Calculated properties

| compound | space group | system | theory | remark | result |
|---|---|---|---|---|---|
| hafnium gallium carbide (Hf2GaC) | R3m, no. 160 | neutral Hf-on-Ga antisite defect, 28-atom cell | DFT-LDA | - | density of states within about 0.4 eV of the Fermi level 0.470 states/eV per atom |
| lanthanum yttrium lutetium phosphide (La2Y2LuP5) | C2/m, no. 12 | - | HSE06 hybrid DFT | - | density of states within about 0.4 eV of the Fermi level 0.054 states/eV per atom |
| Be12Nb | I4/mmm | - | HSE06 hybrid DFT | - | density of states within about 0.4 eV of the Fermi level 0.157 states/eV per atom |
| C3Ge4Si5 | P3m1, no. 156 | - | DFT-LDA | - | density of states within about 0.4 eV of the Fermi level 0.171 states/eV per atom |
| Ru-Rh compound Ru5Rh | P-6m2, no. 187 | - | GGA-PBEsol | - | density of states within about 0.4 eV of the Fermi level 0.872 states/eV per atom |
| CuPS | Pnma | - | r2SCAN+rVV10 | - | density of states within about 0.4 eV of the Fermi level 0.079 states/eV per atom |
| Ba-Au compound Ba2Au3 | R-3m, no. 166 | - | TM | - | density of states within about 0.4 eV of the Fermi level 0.504 states/eV per atom |
| Y-Au-Zn-Al compound Y2Au3Zn4Al | C222, no. 21 | Hg-on-Au substitution (8-fold site), 1 in 9 | r2SCAN+rVV10 | - | density of states within about 0.4 eV of the Fermi level 0.430 states/eV per atom |
| TiCrIr6 | P4/mmm | - | TM | - | density of states within about 0.4 eV of the Fermi level 0.754 states/eV per atom; spin polarisation near the Fermi level 27.12 %; largest spin moment on one atom 1.548 μB |
| barium iridium oxide (Ba2Ir3O8) | C2/m, no. 12 | Cl-on-O substitution (site 2 of 3), 1 in 16 | vdW-DF | doubtful: the average over energy may be far from the value at the Fermi level itself, and can even change the other way | density of states within about 0.4 eV of the Fermi level 0.416 states/eV per atom |
| titanium zinc nitride (Ti3ZnN) | Cmcm, no. 63 | Cu-on-Zn substitution, 16.7% Cu | r2SCAN+D3(BJ) | - | density of states within about 0.4 eV of the Fermi level 0.653 states/eV per atom |
| barium scandium zirconium oxide (Ba3Sc2ZrO9) | P-3m1, no. 164 | - | GGA-PBEsol | - | density of states within about 0.4 eV of the Fermi level 0.803 states/eV per atom; shear modulus (Hill average) 71.30 GPa; Young's modulus (Hill average) 182.0 GPa; elastic constant C11 225.7 GPa; elastic constant C12 84.35 GPa; elastic constant C13 96.54 GPa |